We ran DFT (PBE) on a 2D sheet of ordered AlSe₀.₅S₀.₅ and found that its calculated largest Eg near the Fermi energy is 2.069 eV and its calculated electronic gap between occupied and empty levels is 2.069 eV.
We ran PBE+D4 on the Si₂N₂O (110) surface (Cmc2₁) (film thickness 14.1 Å) and found that its calculated minimum direct energy gap is 3.922 eV.
When a S-on-N substitution (site 3 of 3) in Ti₃Nb₂N₅ (C2/m) (1/15 substitution) is calculated with vdW-DF-cx (remark: doubtful: it includes the strain energy of another functional's geometry), the substitution energy is 2.7 eV.
We ran DFT (r2SCAN) on Ge₃N₄ (I4̄3d) and found that its calculated largest Eg near the Fermi energy is 2.073 eV and its calculated electronic gap between occupied and empty levels is 2.073 eV.
We ran PBE+D3(BJ) on a neutral Se vacancy in beta-InSe (P63/mmc) (32-atom cell, In-rich) and found that its E_form is 1.4 eV.
When the rock-salt ZrN (110) surface (Fm3̄m) (film thickness 9.8 Å) is calculated with DFT (PBE), the surface energy per unit area is 2.5 J/m2.
When the ordered Nb₀.₅Ta₀.₅ (100) surface (Cmmm) (film thickness 8.2 Å) is calculated with DFT (PBEsol), the work function Φ is 3.7 eV.
When a sheet of TiPt2Te2Se4 is calculated with hybrid DFT (HSE06), the calculated energy band gap is 0.8 eV.
We ran DFT (LDA) on a neutral Pt-on-Ge antisite in Pt6Ge2Si (P31m) (27-atom cell) and found that its density of states N(E) averaged over approximately EF ± 0.4 eV is 0.399 states/eV per atom.
In the lab, undoped AgCl (Fm-3m) shows a band gap of 3.2 eV (298 K). When I substituting for Cl in rock-salt AgCl (Fm-3m) (1 in 16) is calculated with DFT (PBE), the calculated largest Eg near the Fermi energy is 0.821 eV and the calculated electronic gap between occupied and empty levels is 0.821 eV.
When the (110) surface of CuSn4 (Ccce) (5.7 Å film) is calculated with DFT (PBE) (remark: doubtful), the density of states N(E) averaged over approximately EF ± 0.2 eV is 0.412 states/eV per atom.
We ran r2SCAN+rVV10 on the (001) surface of TiAl2 (I41/amd) (18.2 Å film) (remark: doubtful: it includes the strain energy of another functional's geometry) and found that its surface energy per unit area is 1.9 J/m2.
When the (110) surface of chalcopyrite CdSiAs2 (I-42d) (4.2 Å film) is calculated with HSE06@PBE, the ionization potential is 5.7 eV.
In the lab, PbTe (Fm-3m) shows an ionisation energy of 4.9 eV (photoemission threshold). We ran HSE06@PBE on the B1 PbTe (001) surface (film thickness 9.6 Å) and found that its ionization potential is 4.7 eV.
In experiments on the (111) surface of SrF2 (Fm-3m), the surface energy is 0.356 J/m² (single crystal, (111) face, cleavage). When the cubic SrF₂ (111) surface (film thickness 10.1 Å) is calculated with DFT (PBE), the surface energy per unit area is 0.3 J/m2.
When the MnAuZn₂ (110) surface (P4/mmm) (film thickness 7.8 Å) is calculated with DFT (PBEsol), the average nearest-neighbor distance ⟨dNN⟩ is 2.628 Å, the slab thickness between the outermost nuclei is 6.144 Å and the separation of the closest pair of atoms is 2.549 Å.